Calculations on orthorhombic tridymite (O2Si) [C222_1, No. 20] (-1% biaxial strain in the (001) plane) with HSE06 yield a longest O–neighbour distance in the first coordination sphere of 1.610 Å. Calculations on monoclinic Ge2InO7Y [C2, No. 5] (+2% biaxial strain in the (001) plane) with r2SCAN yield a longest O–neighbour distance in the first coordination sphere of 1.773 Å and an out-of-plane strain normal to (001) of -2.268 %.